DFT results

Within rev-vdW-DF2, CH3CH2CH2C adsorbed on N/Ti-terminated TiN(100) is found to have a shortest adsorbate-to-substrate C–N bond distance of 1.41 Å, a shortest adsorbate-to-substrate C–Ti bond distance of 2.16 Å and a max. C-C bond length (adsorbate) of 1.54 Å.